First-principles data

compound & symmetry & case & theory & result \\
\hline
MgInBr$_{3}$ & Pnma & (001) slab, 15.1-Å-thick slab & HSE06@PBE & electron affinity χ 3.53 eV \\
Sc3PdAg2 & P4/mmm & - & PET-OMat-S (machine-learned potential) & C$_{44}$ 42.77 GPa; ν$_{VRH}$ 0.356; speed of sound (longitudinal, polycrystalline) 4.364 km/s; polycrystalline transverse sound velocity 2.065 km/s; elastic Debye temperature θ$_{D}$ 256.4 K \\